DFT results

compound & space group & system & theory & remark & result & observed \\
\hline
Sc6NiGa2 & P-62m & neutral Sc interstitial, 27-atom cell & DFT-PBEsol & - & density of states within about 0.4 eV of the Fermi energy 1.142 states/eV per atom; net μ$_{spin}$ per cell 0.000 Bohr magnetons; maximum spin magnetic moment on a single atom 0.000 Bohr magnetons & - \\
Cr5S8 & C2/m & P substituting for S (site 2 of 3), 1 in 16 & DFT-HSE06 & not the ground state & density of states within about 0.4 eV of the Fermi energy 0.117 states/eV per atom; spin polarisation in the vicinity of the Fermi level 64.39 %; net μ$_{spin}$ per cell 27.01 Bohr magnetons; maximum spin magnetic moment on a single atom 3.018 Bohr magnetons & - \\
monoclinic MgYAg$_6$ & C2/m, #12 & Hf$_{Y}$, 1 out of 4 & DFT-HSE06 & - & density of states within about 0.4 eV of the Fermi energy 0.310 states/eV per atom & - \\
tetragonal TiIrAl$_5$ & P4/mmm, #123 & - & DFT (LDA) & - & density of states within about 0.4 eV of the Fermi energy 0.450 states/eV per atom & - \\
tetragonal Pd$_9$AuSn$_2$ & P4/mmm, #123 & V$_{Pd}^{0}$ (site 4 of 4), supercell of 24 atoms & mTASK & - & density of states within about 0.4 eV of the Fermi energy 0.632 states/eV per atom & - \\
Mg6GaO8 & Fm-3m & neutral O vacancy (5-fold site), 30-atom cell & DFT-PBEsol & - & density of states within about 0.4 eV of the Fermi energy 0.000 states/eV per atom & - \\
tetragonal RuRhPt$_6$ & P4/mmm, #123 & V$_{Ru}^{0}$, supercell of 32 atoms & DFT-PBEsol & - & density of states within about 0.4 eV of the Fermi energy 1.492 states/eV per atom & - \\
triclinic IrIn$_6$Se$_2$S & P1, #1 & - & DFT-HSE06 & - & density of states within about 0.4 eV of the Fermi energy 0.173 states/eV per atom & - \\
B2 VRu & Pm$\bar{3}$m, #221 & Fe$_{V}$, 1 out of 16 & DFT-r2SCAN & doubtful: the cells may be in different spin or electronic states, so their differences needn't come from the stated change & density of states within about 0.4 eV of the Fermi energy 0.954 states/eV per atom; spin polarisation in the vicinity of the Fermi level 51.52 %; net μ$_{spin}$ per cell 14.3 Bohr magnetons & - \\
monoclinic Ti$_4$V$_2$PdAu & Pm, #6 & - & HSE12s & - & density of states within about 0.4 eV of the Fermi energy 0.606 states/eV per atom & - \\
monoclinic Sr$_3$Pt$_7$Zn$_2$ & C2/m, #12 & Ga$_{Zn}$, 1 out of 6 & r²SCAN+rVV10 & - & density of states within about 0.4 eV of the Fermi energy 0.425 states/eV per atom & - \\
triclinic Zr$_3$Ta$_4$C$_7$ & P1, #1 & - & r²SCAN+SOC & - & density of states within about 0.4 eV of the Fermi energy 0.259 states/eV per atom & - \\
rhombohedral Sc$_4$Au$_2$CuGa & R$\bar{3}$m, #166 & - & DFT-PBEsol & - & density of states within about 0.4 eV of the Fermi energy 0.807 states/eV per atom & - \\
orthorhombic TaNb$_{12}$Sb$_3$ & Pmmm, #47 & V$_{Nb}^{0}$ (site 1 of 5), supercell of 32 atoms & DFT-PBEsol & - & density of states within about 0.4 eV of the Fermi energy 0.837 states/eV per atom & - \\
tetragonal Ag$_{12}$InAl$_3$ & P4/mmm, #123 & V$_{Ag}^{0}$ (site 2 of 5), supercell of 32 atoms & DFT-PBEsol & doubtful & density of states within about 0.4 eV of the Fermi energy 0.331 states/eV per atom & - \\
trigonal Y$_2$CuAl$_3$ & P3m1, #156 & Ag$_{Cu}$, 1 out of 4 & OFR2 & - & density of states within about 0.4 eV of the Fermi energy 0.480 states/eV per atom & - \\
L10 manganese aluminum & - & - & DFT-r2SCAN & - & density of states within about 0.4 eV of the Fermi energy 0.523 states/eV per atom; spin polarisation in the vicinity of the Fermi level -40.77 %; maximum spin magnetic moment on a single atom 2.849 Bohr magnetons & MnAl (τ, P4/mmm): ordered moment 1.94 μB (for Mn) \\
La2ScPdO6 & C2/m & - & HSE03 & doubtful: the average over energy may be far from the value at the Fermi level itself, and can even change the other way & density of states within about 0.4 eV of the Fermi energy 0.244 states/eV per atom & - \\
tetragonal Cr$_2$Pd$_9$Sb & P4/mmm, #123 & C$_{i}^{0}$, supercell of 24 atoms & AM05 & - & density of states within about 0.4 eV of the Fermi energy 0.828 states/eV per atom; spin polarisation in the vicinity of the Fermi level 54.53 %; net μ$_{spin}$ per cell 13.6 Bohr magnetons; maximum spin magnetic moment on a single atom 3.185 Bohr magnetons & - \\
hexagonal Sr$_2$Ga$_3$Al & P$\bar{6}$m2, #187 & - & DFT-r2SCAN & - & density of states within about 0.4 eV of the Fermi energy 0.397 states/eV per atom & - \\
Ti2PS2 & R-3m & Hf substituting for Ti, 1 in 14 & optB88-vdW & - & density of states within about 0.4 eV of the Fermi energy 0.459 states/eV per atom & - \\
MgCr3Fe2O8 & R3m & neutral O vacancy (next to 2 Cr and 2 Fe), 28-atom cell & DFT-HSE06 & - & density of states within about 0.4 eV of the Fermi energy 0.018 states/eV per atom; net μ$_{spin}$ per cell 16 Bohr magnetons; maximum spin magnetic moment on a single atom 3.945 Bohr magnetons & - \\
anti-CdI2-type tantalum hemicarbide & - & Zr$_{Ta}$, 1 out of 18 & SCAN+rVV10 & - & density of states within about 0.4 eV of the Fermi energy 0.279 states/eV per atom & - \\
tetragonal SrAu$_2$ZnGa & I$\bar{4}$m2, #119 & Cd$_{Ga}$, 1 out of 5 & OFR2 & - & density of states within about 0.4 eV of the Fermi energy 0.450 states/eV per atom & - \\